| formula | symmetry | system | method | result |
|---|---|---|---|---|
| B1 C1 V1 W1 | Pmm2 | (2+2) SL | SCAN | electronic density of states near the Fermi level (within about 0.4 eV) 0.442 states/eV per atom |
| samarium scandium arsenide SmScAs₂ | R3̄m | - | DFT-r2SCAN | electronic density of states near the Fermi level (within about 0.4 eV) 0.707 states/eV per atom; spin polarisation in the vicinity of the Fermi level 69.11 %; largest on-site spin moment 5.112 μ_B |
| Cu1 Pd1 Se2 Te2 | P2/m | (1+1) SL | rSCAN | electronic density of states near the Fermi level (within about 0.4 eV) 0.518 states/eV per atom |
| Cr3Ge | Pm-3n | - | EV93 | electronic density of states near the Fermi level (within about 0.4 eV) 0.762 states/eV per atom |